First-principles data

formula  space group  case  functional  remark  total spin moment ms of the cell [μ_B]  largest local magnetic moment (spin contribution) [μ_B]
cristobalite-type PNO  I212121, No. 24  neutral N monovacancy, supercell size: 48 atoms  r²SCAN+rVV10  -  1  0.121
Al2In4P3As3  P3m1, No. 156  neutral antisite P on the Al sublattice (site 1 of 2), supercell size: 48 atoms  GAM  doubtful  0.213  0.024
magnesium orthosilicate  Cmc21, No. 36  Mn on the Mg site (6-fold site), substitution level 1/12  vdW-DF-cx  -  5  4.442
iron(II) selenate  Pmn21, No. 31  N on the O site (site 1 of 3), 12.5% N-doped  LDA  not the ground state  9  3.697
BaO8Cl2  Fddd, No. 70  P on the O site (2-fold site), substitution level 1/32  r²SCAN-L  -  1  0.387
scandium aluminate perovskite  Pnma, No. 62  Fe on the Al site, substitution level 1/8  AK13  -  5  4.101
nickel phosphorus triselenide  C2/m, No. 12  Si on the P site, substitution level 1/6  vdW-DF-cx  not the ground state; doubtful: the moment doesn't fit the electron count, so bands are partly filled on this k-mesh  8.204  0.888
AlIn2Sc3N6  P2/m, No. 10  C on the N site (next to 4 In and 2 Sc), 8.33% C-doped  r2SCAN  -  1  0.447
ordered CdS0.375Se0.625  P3m1, No. 156  Sb on the Se site (site 2 of 5), substitution level 1/15  OFR2  doubtful: the moment doesn't fit the electron count, so bands are partly filled on this k-mesh  0.556  0.126
mercury(II) cyanamide  P21/c, No. 14  Cu on the Hg site, substitution level 1/8  r²SCAN+rVV10  -  1  0.568
FeCs4O3  P-1, No. 2  Ga on the Fe site, substitution level 1/4  r2SCAN  -  13  3.275
La3FeAl2O9  P-3m1  neutral La vacancy (site 2 of 2), 45-atom cell  PBEsol  doubtful  6  1.634
MoOCl3  P21/c  Ta substituting for Mo, 1 in 8  v2-sregTM  doubtful: the moment doesn't fit the electron count, so bands are partly filled on this k-mesh  7.135  0.816
Ti2HfBa3O9  P-3m1, No. 164  neutral Ba monovacancy (site 2 of 2), supercell size: 30 atoms  r2SCAN  doubtful: this method may have relaxed the cell to another structure than the given one  2  0.782
ordered In0.4Al0.6P0.4As0.6  C2, No. 5  neutral P interstitial, supercell size: 30 atoms  r2SCAN  -  1  0.297
zirconium nitride chloride  -  C on the N site in a sheet, substitution level 1/8  r2SCAN  doubtful: the moment doesn't fit the electron count, so bands are partly filled on this k-mesh  0.556  0.219
double perovskite NaCs2SbCl6  -  neutral Cs monovacancy, supercell size: 30 atoms  PBEsol  -  0.988  0.086
InOsBa2O6  Fm-3m, No. 225  K on the Ba site, substitution level 1/6  r²SCAN+D3(BJ)  not the ground state  8  1.488
ordered W0.25Mo0.75STe  P-6m2, No. 187  neutral Mo monovacancy (next to 6 Te), supercell size: 48 atoms  LDA  -  0.002  0.000
ordered In0.25Ga0.75Te0.25Se0.75  P1, No. 1  As on the Se site (site 6 of 6), substitution level 1/12  rVV10  doubtful: the moment doesn't fit the electron count, so bands are partly filled on this k-mesh  0.512  0.048
FeSi2  Cmce  Cu substituting for Si (site 1 of 2), 1 in 16  r2SCAN  -  3  1.498
IGZO  R3m, No. 160  Fe on the Zn site, substitution level 1/4  mBEEF  doubtful: the moment doesn't fit the electron count, so bands are partly filled on this k-mesh  4.33  3.797
NaK2I3  Immm, No. 71  neutral Na monovacancy, supercell size: 30 atoms  WC  doubtful  0.387  0.063
lanthanum niobate  I41/a, No. 88  Ce on the La site, 25% Ce-doped  r2SCAN  -  1  0.944